First-principles data

Sr2PdO4 in Cmmm, #65 / PBEsol (remark: doubtful) / static permittivity: 12
Cr5Pt in Cmmm, #65 / r2SCAN (remark: doubtful) / density: 9.082 g/cm³ / mean distance to the nearest neighbour: 2.599 Å / lattice constant a: 4.222 Å / lattice constant b: 12.64 Å / lattice constant c: 3.117 Å / mean distance from the Cr site to its first shell of neighbours: 2.770 Å